We ran r²SCAN on interstitial H in a-InGaZnO4 cooled at a rate of 3 K ps⁻¹ (charge +1, as a hydroxyl whose O is bonded to Zn at 1.97 Å, In at 2.12 Å, with the next O 2.18 Å from H) (remark: a learned potential made the glass; this method's wavenumbers just missed their lab check) and found that its ν_O-H (harmonic) is 3631 1/cm, its bond length d(O-H) is 0.971 angstrom and its Bader charge on H is 0.60 e.